Calculated properties

We ran r2SCAN+rVV10 on Be₃Rb₄P₃Br in P6̄m2, hexagonal and found that its density is 2.67 g/cm³, its energy above competing phases is 295 meV/atom and its cohesive energy is 3.01 eV/atom.
We ran r2SCAN+rVV10 on Rb2Ge2O5 in R-3c and found that its density is 3.83 g/cm³, its energy above competing phases is 30 meV/atom and its cohesive energy is 4.60 eV/atom.